Simulation summary

GaBi4Se7 (P-3m1, No. 164) by vdW-DF3-opt1 (remark: doubtful: it includes the strain energy of another functional's geometry) → energy of formation -0.4 eV per atom
Ba2SnGeO6 (P4/mmm, No. 123) by SevenNet-l3i5 (machine-learned potential) → energy of formation -2.1 eV per atom
HfZrSbP (P-6m2, No. 187) by GGA-PBEsol → calculated band gap 0.0 eV
Fe4Ni (I4/m, No. 87) by GGA-PBEsol (remark: doubtful) → spin polarisation near the Fermi level -36.08 %
Ti4TaCrC4 (P3m1, No. 156) by r²SCAN (remark: doubtful) → energy of formation -0.7 eV per atom
CI3F3Si (C2/m, No. 12) by rVV10 → hole mass (harmonic mean over directions) 1.732 m_e
Be2Mg3SSe4 (I-4m2, No. 119) by GGA-PBEsol (remark: doubtful) → hole mass (harmonic mean over directions) 0.550 m_e
GaAl3B2N6 (P3m1, No. 156), at 5 gigapascals by r²SCAN → volume 9 Å³ per atom
ZrTiSSe3 (Pm, No. 6), +0.5% axial strain in the [001] direction by OFR2 → density of states within about 0.2 eV of the Fermi level 0.076 states/eV per atom
lead metastannate (I4/mcm, No. 140), -0.75% isotropic strain within the (001) plane by rMS-RPBEl → energy relative to the unstrained cell 1.512 meV/atom, mean in-plane stress, positive in tension -1.900 GPa
CsCaSbCl6 (P312) by r²SCAN → energy of formation -1.9 eV per atom
MgBi2O4 (C2/m, No. 12) by r²SCAN → hole mass (harmonic mean over directions) 0.955 m_e
Ta4WTe10 (R3m, No. 160) by rev-vdW-DF2 (remark: doubtful: it includes the strain energy of another functional's geometry) → energy of formation -0.2 eV per atom
MgRuGa (Amm2, No. 38) by vdW-DF3-opt1 → energy of formation -0.2 eV per atom
Eu2PBr (R-3m, No. 166), uniaxial ε_[11-20] = +2%, ε⊥ = 0 by SevenNet-0 (machine-learned potential) → energy relative to the unstrained cell 2.361 meV/atom, uniaxial stress, positive in tension 1.263 GPa
TiCo2Si6 (P-3m1), -1% biaxial strain in the (11-20) plane by BLYP → density of states within about 0.2 eV of the Fermi level 0.369 states/eV per atom
V3Al (P6_3/mmc, No. 194) by GGA-PBEsol → volume 14 Å³ per atom
InSbTe3 (Cmm2, No. 35) by vdW-DF-C09 (remark: doubtful: it includes the strain energy of another functional's geometry) → energy of formation -0.2 eV per atom
Mn3Co2PtNi2 (Fmm2, No. 42), -1.2% isotropic strain within the (001) plane by r²SCAN (remark: doubtful: it relaxed to a cell whose proportions differ from the given one's by over 8%) → net moment 0.0 μB per atom
CsRbV2N4 (F-43m, No. 216), -2.4% isotropic strain within the (001) plane by HSE → calculated smallest direct gap 1.252 eV, energy relative to the unstrained cell 9.080 meV/atom, mean in-plane stress, positive in tension -3.416 GPa
Mo4Cu3 (Fmmm, No. 69), +3.6% axial strain in the [001] direction by GGA-PBEsol → volume 14 Å³ per atom
Fe3CoSi4 (R3, No. 146), +1.2% isotropic strain within the (0001) plane by OFR2 → density of states within about 0.2 eV of the Fermi level 0.619 states/eV per atom, spin polarisation near the Fermi level -38.42 %, largest spin moment on one atom 0.944 μB
Zr2WRu3Si3 (Amm2), +1.5% biaxial strain in the (001) plane by r²SCAN → volume 15 Å³ per atom
BaCuO2 (Cmmm), -0.8% uniaxial strain along [010] by BEEF-vdW → energy relative to the unstrained cell 0.685 meV/atom, uniaxial stress, positive in tension -1.568 GPa
ZrHf2Se4Te2 (P3m1, No. 156) by r2SCAN+rVV10 → energy of formation -1.4 eV per atom
Cd3Hg2ZnTe6 (P3m1, No. 156), +2.4% isotropic strain within the (0001) plane by GGA-PBEsol → volume 34 Å³ per atom
BaHfSb2O8 (C2/m), +1.5% biaxial strain in the (001) plane, other dimensions held by r²SCAN → calculated smallest direct gap 3.135 eV
CsKTi2O12I2 (C2, No. 5), +0.8% isotropic strain within the (001) plane by HSE → lattice constant a 14.00 Å, lattice constant b 9.020 Å, lattice constant c 5.138 Å, density 3.940 g/cm³, mean distance to the nearest neighbour 1.999 Å, shortest distance from K to its first shell of neighbours 2.935 Å
1T-NbS2 (P-3m1), -1.5% uniaxial strain along [0001], other dimensions held by rev-vdW-DF2 → density of states within about 0.2 eV of the Fermi level 0.576 states/eV per atom, mean Fermi velocity 4.608 10⁵ m/s, energy relative to the unstrained cell 1.100 meV/atom, uniaxial stress, positive in tension -0.964 GPa
KBaSb (F-43m) by SOGGA (remark: doubtful) → static permittivity 10
Hf2V3Rh (R-3m, No. 166) by HSE → lowest optical phonon at the zone centre (negative if imaginary) 128.4 cm⁻¹
HfTiSn2S8 (P3m1, No. 156) by HSE12 → calculated band gap 1.6 eV